Calculated properties

When NiPtIn3 (P2/m) is calculated with r2SCAN meta-GGA, the volume is 19 A^3/atom.
We ran vdW-DF3-opt2 on Ag5Pd5Sn2 (Pmm2) (Pmm2 order with 58% unlike pairs) (remark: doubtful: it includes the strain energy of another functional's geometry) and found that its total energy with respect to the Pmmm configuration with 67% unlike-atom pairs is 0.213 meV/atom.
When Sr3Cu2Fe2O5S2 (I4/mmm) is calculated with DFT (PBEsol), the volume is 14 A^3/atom.
We ran DFT-LDA on beta′-TaRu and found that its reflectance (589 nm) is 50.81 %, its real part of the complex refractive index at 589 nm is 3.858, its k at 589 nm is 2.788, its real part of the complex refractive index at 193 nm is 1.331 and its k at 193 nm is 3.003.
When Fe4Pt4Ni (I4/mmm) is calculated with r²SCAN-L, the calculated bandgap is 0.0 eV.
When BaLaTi2O6 (P4/mmm) is calculated with rSCAN (remark: doubtful: it includes the strain energy of another functional's geometry), the ΔH_f is -3.6 eV atom⁻¹.
When TiNiSi2 (Pmn21) is calculated with DFT-LDA, the calculated bandgap is 0.0 eV.
We ran r²SCAN+SOC on IrCu (Pm-3m) and found that its net magnetic moment μ is 0.4 μ_B/atom.
When Nb2GaSn3 (Fdd2) is calculated with HISS+SOC, the electronic DOS in a window of about ±0.4 eV centered on the Fermi energy is 0.367 states/eV per atom.
We ran OFR2 on PbSi5 (Fmm2) and found that its electronic DOS in a window of about ±0.4 eV centered on the Fermi energy is 0.109 states/eV per atom.
When TaHf2P3 (Immm) (at 3 GPa) is calculated with DFT (PBEsol), the electronic DOS in a window of about ±0.2 eV centered on the Fermi energy is 0.490 states/eV per atom.
We ran DFT (PBEsol) on Ba2IrO4 (I4/mmm) and found that its ΔH_f is -2.0 eV atom⁻¹.